[r²SCAN] B-Ta2O5 (space group C2/c), Sn on Ta's site: distance from the Sn atom to its nearest neighbour, O (charge 0) = 2.00 Å, displacement of the Sn atom from the lattice site (charge 0) = 0.16 Å
[DD-RSH-CAM] GaInZnO4 (space group #160), Sn_{In}: distance from the Sn atom to its nearest neighbour, O (charge +1) = 2.07 Å, displacement of the Sn atom from the lattice site (charge +1) = 0.01 Å
[HSE06] alpha-Al2O3, Sn_{Al}: distance from the Sn atom to its nearest neighbour, O (charge +1) = 1.96 Å, displacement of the Sn atom from the lattice site (charge +1) = 0.05 Å, distance from the Sn atom to its nearest neighbour, O (charge -1) = 2.14 Å, displacement of the Sn atom from the lattice site (charge -1) = 0.42 Å
[HSE06] trigonal YOF, Sn_{Y}: distance from the Sn atom to its nearest neighbour, O (charge +1) = 2.00 Å, displacement of the Sn atom from the lattice site (charge +1) = 0.15 Å, distance from the Sn atom to its nearest neighbour, O (charge -1) = 2.21 Å, displacement of the Sn atom from the lattice site (charge -1) = 0.10 Å
[r²SCAN] HfO2 (space group Pca21), Sn on Hf's site (remark: this charge state isn't settled): distance from the Sn atom to its nearest neighbour, O (charge +2) = 2.01 Å, displacement of the Sn atom from the lattice site (charge +2) = 0.18 Å
[DD-RSH-CAM] cubic Sc2O3 (space group #206), Sn_{Sc}, substitutional site 8a, coordination number 6 with O ligands, mean bond length at the site 2.12 Å: distance from the Sn atom to its nearest neighbour, O (charge +1) = 2.06 Å, displacement of the Sn atom from the lattice site (charge +1) = 0.00 Å, distance from the Sn atom to its nearest neighbour, O (charge -1) = 2.29 Å, displacement of the Sn atom from the lattice site (charge -1) = 0.23 Å
[DD-RSH-CAM] tetragonal TiPbO3, Sn_{Pb}: distance from the Sn atom to its nearest neighbour, O (charge +2) = 2.14 Å, displacement of the Sn atom from the lattice site (charge +2) = 0.25 Å, distance from the Sn atom to its nearest neighbour, O (charge 0) = 2.27 Å, displacement of the Sn atom from the lattice site (charge 0) = 0.21 Å
[r²SCAN] HfSiO4 (space group I41/amd), Sn on Hf's site (remark: this charge state isn't settled): distance from the Sn atom to its nearest neighbour, O (charge +1) = 2.06 Å, displacement of the Sn atom from the lattice site (charge +1) = 0.11 Å
[HSE06] rhombohedral AlLaO3, Sn_{Al}: distance from the Sn atom to its nearest neighbour, O (charge +1) = 1.99 Å, displacement of the Sn atom from the lattice site (charge +1) = 0.00 Å
[DD-RSH-CAM] ferroelectric TaLiO3, Sn_{Li} (remark: this charge state isn't settled): distance from the Sn atom to its nearest neighbour, O (charge +3) = 2.01 Å, displacement of the Sn atom from the lattice site (charge +3) = 0.10 Å, distance from the Sn atom to its nearest neighbour, O (charge +1) = 2.27 Å, displacement of the Sn atom from the lattice site (charge +1) = 0.30 Å